rev-vdW-DF2 predicts that the cyclic fragment cyclo[CH(SiCl)CHCHCHCH] adsorbed at the Sc/Si-terminated (010) facet of ScSi, with c < a < b (remark: some starts fell apart, so it may be short-lived) has a smallest bond length between C of the adsorbate and Sc of the surface of 2.58 Å and a smallest bond length between H of the adsorbate and Sc of the surface of 2.23 Å.